Calculations on the argon–copper neutral-atom pair in isolation (lowest electronic state found) with scalar-relativistic r2SCAN yield an energy of the next electron configuration found above the lowest (0.25 Å apart) of 0.75 eV, an energy of the next electron configuration found above the lowest (0.35 Å apart) of 0.64 eV, an energy of the next electron configuration found above the lowest (0.4 Å apart) of 0.15 eV and an energy of the next electron configuration found above the lowest (0.6 Å apart) of 0.02 eV.

Calculations on the asymmetric 40.5° grain boundary (5 -14 3)/(-5 -13 6) (Σ23) in CsCl-type RhAl with RPBE (remark: not checked against measurements) yield a grain boundary energy of 1.46 J/m².

Calculations on H interstitial in an amorphous Ga-Zn mixed oxide (Ga:Zn = 1:1 by moles of metal) (162-atom sample no. 8, Fermi level at the conduction band minimum, against ½H2) with HISS (remark: a learned potential made the glass; not checked against measurements) yield a formation energy at the most stable site (charge +1) of -0.33 eV, a formation energy at the most stable site (charge -1, counting only the hydride at -1) of 0.05 eV and a formation energy at the most stable site (charge -1, as a hydroxyl beside two trapped electrons) of 0.34 eV.

With ωB97X-D3(BJ), we obtain for gaseous SnMe3F⁺ (doublet, cation of: fluorotrimethyltin) a highest Hirshfeld spin population on one methyl ligand of 0.72 and a Hirshfeld spin population on the F atom of 0.03.

Calculations on F on O's site in alpha-Al2O3 in R-3c (charge -1, atom: Al with 4 O at 1.86 to 2.42 Å and 1 F at 1.91 Å, 1.5 Å from the defect) with PBEsol ΔSCF on r2SCAN geometries (remark: such values missed their lab check, which had only other elements) yield a core-level Al 2p binding-energy shift (relative to the perfect crystal) of -0.90 eV.

Calculations on C trapped at a vacancy in Nb in Im-3m (C next to 6 Nb) with r2SCAN meta-GGA yield a shortest C-Nb distance of 2.10 Å, a distance of C from the nearest ideal Nb site (an occupied one) of 1.55 Å and a distance of C from the nearest vacated Nb site of 3.9 Å.

Calculations on aqueous [Co(C2F3O2)(H2O)5]⁺ (octahedral, quartet, ligand bound by 1 carboxyl O; ligand, in any protonation state: trifluoroacetate) with B3LYP-D4/C-PCM with no outer waters yield a O-H bond length of the most positive H of 0.971 Å, a zero-point energy of 395.9 kJ/mol and a coordination number of Co of 6.

Calculations on the reaction AlHCl2* → AlCl2* + H* on Ir(111) with rev-vdW-DF2 (remark: this method missed its lab check) yield an energy of the transition state relative to the gas-phase reactant of -2.91 eV.

With binary-encounter-Bethe (BEB) theory on Hartree-Fock orbitals with an ωB97M-V threshold, we obtain for gaseous PbI4 (name: lead tetraiodide) (remark: not checked against measurements; too low, as an outer core shell is left out) a total electron-impact ionization cross section at 10 eV of 0.571 Å², a total electron-impact ionization cross section at 12 eV of 3.64 Å², a total electron-impact ionization cross section at 15 eV of 8.99 Å², a total electron-impact ionization cross section at 20 eV of 15.6 Å², a total electron-impact ionization cross section at 30 eV of 22.4 Å² and a total electron-impact ionization cross section at 50 eV of 25.7 Å².

With r2SCAN-D4//ωB97X-D3(BJ), we obtain for the gas-phase ion-pair formation e⁻ + SnH2(vinyl) → SnH2⁺ (as loosely held pieces) + C2H3⁻ + e⁻ (remark: not checked against measurements) a thermochemical threshold energy at 0 K of 9.39 eV.

Calculations on HfI4 adsorbed on a full inhibitor layer of acetylacetone (enol) (bound by Hacac + OH* → C5H7O2* + H2O; 3.3 per nm²) on amorphous HfO2 with 6.7 OH per 100 Å² of surface (1.19 nm² cell, gas at 10 Pa) with transition-state theory on r2SCAN+rVV10 (remark: not checked against measurements; one patch of a glass that a learned potential made; the adsorbed precursor has a lower state, perhaps behind a barrier; with estimated vibrations) yield a log10 of the equilibrium fractional coverage by the intact molecule, ignoring reactions (250 °C) of -9.5.

With r2SCAN with HSE06 band edges, we obtain for Mn_i in hexagonal GaN (remark: a lower state may be missing; a charge may not be stable) a highest stable charge of 3 e.